Formula & Space group & System & Theory & Remark & Surface energy [J/m2] \\
\hline
SrCu$_2$AsSb & P4/nmm, tetragonal & (100) face, 6.6-Å-thick slab & r²SCAN+SOC & doubtful: it includes the strain energy of another functional's geometry & 0.71 \\
Ca$_5$Au$_2$ intermetallic & C2/c, monoclinic & (001) face, 7.6-Å-thick slab & PET-MAD-S 1.6 (machine-learned potential) & - & 0.72 \\
Ga$_2$STe$_2$ & Imm2, orthorhombic & (100) face, 6.2-Å-thick slab & r²SCAN+SOC & doubtful: it includes the strain energy of another functional's geometry & 0.37 \\
potassium arsenide (KAs$_2$) & C2/m, monoclinic & (110) face, 13.7-Å-thick slab & DFT (PBEsol) & - & 0.49 \\
lead tin selenide (PbSnSe$_2$) & P4/nmm, tetragonal & (101) face, 8.0-Å-thick slab & DFT-LDA & doubtful: it includes the strain energy of another functional's geometry & 0.45 \\
calcium palladium aluminum germanide (Ca$_3$PdAl$_3$Ge$_2$) & P-62m, hexagonal & (10-10) face, 18.0-Å-thick slab & HSE06 hybrid DFT & doubtful: it includes the strain energy of another functional's geometry & 1.09 \\
uranium bismuth oxide (UBi$_2$O$_6$) & P-3m1, trigonal & (11-20) face, 5.8-Å-thick slab & HSE06 hybrid DFT & - & 0.39 \\
W$_4$Mo$_4$Cr intermetallic & Fmmm, orthorhombic & (010) face, 14.0-Å-thick slab & DFT (PBEsol) & - & 3.56 \\